Computed values

* tetragonal MnFeNi<sub>2</sub> in #119: MEAM (force field) elastic constant C44 79.02 GPa
* tetragonal WGeSi in #107: PET-OMat-S (machine-learned potential) elastic constant C44 143.2 GPa
* RuCuAl4 in R-3m: PET-OMat-S (machine-learned potential) elastic constant C44 27.71 GPa
* tetragonal Ag<sub>2</sub>NiSn in #129: SevenNet-l3i5 (machine-learned potential) (remark: doubtful: it relaxed to a cell whose proportions differ from the given one's by over 8%) elastic constant C44 3.49 GPa, Poisson's ratio (Hill average) 0.450
* rhombohedral In<sub>3</sub>Ga<sub>2</sub>P<sub>3</sub>As<sub>2</sub> in #160: MACE-MPA-0 (machine-learned potential) elastic constant C44 24.59 GPa, Poisson's ratio (Hill average) 0.310, Vickers hardness (empirical estimate) 4.267 GPa
* trigonal Cd<sub>8</sub>S<sub>4</sub>Te<sub>3</sub>Se in #156: PET-OMAD-S (machine-learned potential) elastic constant C44 9.65 GPa, highest zone-centre vibration of the computed cell 266.7 cm⁻¹, energy of mixing from Cd2SSe and Cd2STe in the P3m1 structure 1.644 meV/atom, Poisson's ratio (Hill average) 0.382, longitudinal speed of sound in a polycrystal 3.493 km/s, transverse speed of sound in a polycrystal 1.529 km/s
* rhombohedral Co<sub>5</sub>Pd<sub>2</sub> in #166: PET-OMat-S (machine-learned potential) elastic constant C44 72.70 GPa, Poisson's ratio (Hill average) 0.297
* tetragonal Mg<sub>2</sub>Ag in #139: SevenNet-0 (machine-learned potential) elastic constant C44 26.83 GPa, Poisson's ratio (Hill average) 0.366, longitudinal speed of sound in a polycrystal 4.078 km/s, transverse speed of sound in a polycrystal 1.877 km/s, elastic Debye temperature 232.5 K